Calculated properties

Calculations on the antifluorite rubidium monoxide (110) surface (19.0 Å film) with r²SCAN yield an ionization potential of 2.17 eV.
Calculations on the monoclinic Sc₂Zr₃Ni₂ (110) surface in #12 (9.3 Å film) with r²SCAN yield a DOS within ~0.2 eV of EF of 1.141 states/eV per atom.
As measured, Nb2O5 (phase not stated) has a band gap of 3.4 eV (n-type). With GGA-PBEsol, we obtain for R-niobium(V) oxide a theoretical widest DOS gap near the Fermi level EF of 2.176 eV and a theoretical electronic gap between occupied and empty levels of 2.176 eV.
With MEAM (force field), we obtain for the orthorhombic FeCoNi₄ (110) surface in #25 (8.0 Å film) a γ_surf of 1.76 J m-2.
Calculations on a sheet of ZrTeS4 with LDA yield an ionization potential of 6.36 eV.
Calculations on the neutral point defect Pt_Ag in tetragonal Pt₂AgGa₂ in #127 (30-atom cell, from the pure elements) with HSE06 (remark: doubtful: it includes the strain energy of another functional's geometry) yield an E_f of -0.23 eV.
Calculations on the neutral point defect V_Cu (next to 12 Cu) in rhombohedral Ag₄Cu₃ in #166 (28-atom cell) with r²SCAN yield an average outward breathing displacement of the defect's nearest neighbours of -0.059 Å and a maximum host-atom displacement Δr_max of 0.119 Å.
With r²SCAN, we obtain for rhombohedral PtAgCu₅Al in #160 an a-axis lattice constant of 4.174 Å and a c of 20.74 Å.
Calculations on the tetragonal Ge₂C (110) surface in #141 (14.7 Å film) with r²SCAN+rVV10 yield a DOS within ~0.2 eV of EF of 0.204 states/eV per atom.
Calculations on a neutral H interstitial in V5B2P in I4/mcm (32-atom cell, from the pure elements) with HSE06 (remark: doubtful: it includes the strain energy of another functional's geometry) yield an E_f of -0.47 eV.
With SevenNet-0 (machine-learned potential), we obtain for monoclinic ZrTaPtGe₂ in #8 a bulk elastic modulus of 130 GPa.
Calculations on monoclinic Hf₄NbC₅ in #12 with HISS yield a DOS within ~0.4 eV of EF of 0.142 states/eV per atom.
Calculations on the trigonal LaCuS₂ (112̄0) surface in #156 (6.1 Å film) with r²SCAN yield an ionization potential of 4.17 eV.
With MACE-MPA-0+D3(BJ) (machine-learned potential), we obtain for the rhombohedral ordered Mg₀.₅Cd₀.₅Se₀.₇₅Te₀.₂₅ (112̄0) surface in #160 (6.5 Å film) a γ_surf of 0.49 J m-2.
With HSE06, we obtain for the point defect Ge_Ga (site 1 of 2) in trigonal ordered Ga₀.₅Al₀.₅BN₂ in #156 (12.5% Ge) a theoretical widest DOS gap near the Fermi level EF of 2.853 eV and a theoretical electronic gap between occupied and empty levels of 0.000 eV.
Calculations on Sc3Si5 in P-62m with HSE06 yield a theoretical band gap Eg of 0.00 eV.